{"compound": "aqueous-phase scission of the silicon–oxygen bond in Si(OH)3-OSiF3 (a molecular model for SiO2) by the HF2⁻ ion", "system": "3 further explicit waters, etchant at 1 mol/L, associative path", "method": "LC-ωPBE-D3(BJ)/SMD//B3LYP-D4", "remark": "this method missed its lab check; the change with temperature is unreliable", "log10 of the Eyring rate constant per bond (s⁻¹) at 80 °C and 1 M etchant": 5.6}
{"compound": "gaseous CF2CCHC(CF2)OH", "method": "PBE0-D3(BJ)", "O-H interatomic distance [Å]": 0.96, "C-O interatomic distance [Å]": 1.35, "shortest C-C distance [Å]": 1.290, "max. C-C bond length [Å]": 1.44, "C-H interatomic distance [Å]": 1.09, "nearest-neighbor C-F distance [Å]": 1.300}
{"compound": "gas-phase dissociation Si(vinyl)F3⁺ → SiF3 + C2H3⁺", "method": "ωB97M-V//ωB97X-D3(BJ)", "remark": "not checked against measurements", "energy of dissociation at 0 K [eV]": 2.59}
{"compound": "the gas-phase reaction Ru(PhEt)(dmbd) → Ru(PhEt) + dmbd", "system": "PhEt: ethylbenzene, dmbd: 2,3-dimethylbutadiene", "method": "ωB97M(2)//PBE0-D3(BJ)", "remark": "not checked against measurements; far from the other functionals", "bond dissociation enthalpy at 298 K [kJ/mol]": 407.7}
{"compound": "beta′-ZnAu", "system": "(111) top surface, current along [10-1], single crystal with fully diffuse surfaces", "method": "r²SCAN + a Boltzmann size-effect model", "remark": "not checked against measurements; its bulk resistivity comes from a calculation that missed its lab check; the phonons aren't converged; the lattice has imaginary phonons at 295 K in one or more functionals", "resistivity at 295 K for a film thickness of 5 nm [μΩ-cm]": 19.3, "resistivity at 295 K for a film thickness of 10 nm [μΩ-cm]": 14.8, "resistivity at 295 K for a film thickness of 20 nm [μΩ-cm]": 12.5}
{"compound": "otherwise clean Si(001)-(2×1) with one subsurface Ge atom directly below the reaction site", "system": "reaction H* + H* → H2(g) (recombinative desorption) at neighbouring atoms of two dimers in one row (Si-H and Si-H), 2.36 nm² cell", "method": "r²SCAN+rVV10", "remark": "a bare dimer is flat rather than buckled in some state", "zero-point energy difference between transition state and initial state [eV]": -0.10, "ΔE_ZPE of the reaction, with the products at infinite separation [eV]": -0.16}
{"compound": "clean monoclinic HfO2(001) surface", "system": "surface Hf atom (bonded to 5 O, and to 2 O of the adsorbate; 0.9 Å below the adsorbate-free surface's top heavy atom; one of 2 alike) beside reacted O3 (split into O2 (on Hf) and O (on Hf and O)), coverage 0.95 per nm²", "method": "PBEsol ΔSCF on r²SCAN+rVV10 geometries", "remark": "its lab check passed, but had no case like this; the surface is metastable, as it has a lower form; its calibration, in a metal, may not carry over; other products may be lower; less sure for a transition metal in a compound", "Hf 4f7/2 XPS binding energy referred to the vacuum level of the surface before adsorption and calibrated to a single measured peak [eV]": 21.83}
{"compound": "TiSi", "space_group": "Pnma", "system": "C interstitial migration", "method": "PBEsol on rescaled r²SCAN geometries", "remark": "not checked against measurements; reaching this path from the most stable site may cost more", "[010] migration barrier ΔE_mig without zero-point vibrational energy (ZPVE) [eV]": 1.56, "energy barrier for [010] diffusion with zero-point vibrational energy from r2SCAN [eV]": 1.55}
{"compound": "amorphous form of InGaZnO4", "system": "O atom (bonded to 1 In and 2 Ga; 3.61 Å from the defect) at interstitial H (charge -1; as a hydroxyl; nearest metals In at 2.5 Å, Ga at 2.6 Å, Ga at 2.7 Å, In at 2.8 Å and Ga at 2.9 Å)", "method": "r2SCAN", "remark": "such values missed their lab check; a learned potential made the glass; metals trap two of the electrons, and in HSE06 such forms are almost never as stable as charge +1", "¹⁷O C_Q [MHz]": 5.56, "asymmetry ηQ of the quadrupole coupling tensor": 0.23}
{"compound": "an O vacancy near the interface of nitrided SiO2 on the polar faces of 4H-SiC", "system": "0.4 Å into the amorphous SiO2 from interface 1, the Si face, (0001), of 4H-SiC against nitrided SiO2, total charge 0, reaction: Si-Si + H2 → Si-H + H-Si", "method": "HSE06 + transition-state theory with a kT/h prefactor", "remark": "one path at one site in one model; may include a change elsewhere in the stack; not checked against measurements", "lg(kf/s⁻¹), ZPE-corrected, at 125 °C": -11.6, "lg(kf/s⁻¹), ZPE-corrected, at 400 °C": -1.4, "base-10 logarithm of the reverse rate constant (s⁻¹) including zero-point energy at 125 °C": -13.5, "base-10 logarithm of the reverse rate constant (s⁻¹) including zero-point energy at 400 °C": -2.5}
{"compound": "β-Ga2O3(100) slab in vacuum (6 cation layers, bulk space group C2/m)", "system": "indexed on a 12.2 × 3.0 × 5.8 Å cell, 2×1 cell, with 4 HF taken up on each face per 35 Å² cell", "method": "LDA on r²SCAN+rVV10 geometries", "remark": "not checked against measurements; some molecules are loosely bound and turn easily; sensitive to the arrangement of H", "size of the vacuum-level shift from one face to the other [eV]": 0.00}
{"compound": "reaction AlH(N(CH3)2)2* → Al(N(CH3)2)2* + H* on Al-terminated Al3Ta(110)", "method": "rev-vdW-DF2", "remark": "this method missed its lab check; no saddle was found on the path; the top lies below the separated reactants or products", "peak energy of the proposed reaction pathway with respect to the adsorbed reactant [eV]": 0.72, "apparent barrier along the proposed path, referenced to the gas-phase reactant [eV]": -2.31}
{"compound": "amorphous 4:1:1 indium-gallium-zinc oxide", "system": "In atom (bonded to 6 O; to 5 O without the defect; 3.92 Å from the defect) at an O vacancy (charge +2; the missing O was bonded to 2 In and 1 Ga; nearest metals In at 2.1 Å, In at 2.2 Å, Ga at 2.2 Å, In at 3.2 Å and In at 3.9 Å)", "method": "LAK on r²SCAN geometries", "remark": "such values missed their lab check, which had only other elements; a learned potential made the glass", "¹¹⁵In quadrupolar coupling constant C_Q [MHz]": 298}
{"compound": "the gas-phase reaction GaEt → GaH + C2H4", "method": "ωB97M-V//PBE0-D3(BJ)", "remark": "not checked against measurements", "enthalpy change of the reaction at 298 K [kJ/mol]": 112.7, "Gibbs energy change on reaction at 298 K and 1 bar [kJ/mol]": 77, "Gibbs energy change on reaction at 500 K and 1 bar [kJ/mol]": 52, "Gibbs energy change on reaction at 700 K and 1 bar [kJ/mol]": 28}
{"compound": "polar orthorhombic (Pca21) ZrO2 with S on 6.25% of the anion sites", "system": "stress-free, Zr32O60S4 cell, single domain, axis 1 the long one and 3 along the polarization as counted from fluorite", "method": "LDA", "remark": "not checked against measurements", "piezoelectric stress constant e33 [C/m2]": -2.04, "piezoelectric stress constant e31 [C/m2]": -0.83, "piezoelectric stress constant e32 [C/m2]": -2.22, "piezoelectric stress constant e15 [C/m2]": -0.26, "piezoelectric stress constant e24 [C/m2]": 0.53}
{"compound": "Pt(111) with a terrace F density of 0.9 per nm²", "system": "etch step *PtF4 + *F → PtF5(g) (the Pt is an adatom, and takes F from the terrace), 1.07 nm² cell", "method": "rev-vdW-DF2//r²SCAN+rVV10", "remark": "not checked against measurements; its electronic state is in doubt; the open-shell product is less sure", "max_(i<j) (Ej − Ei) along the reaction path, including desorption [eV]": 3.79}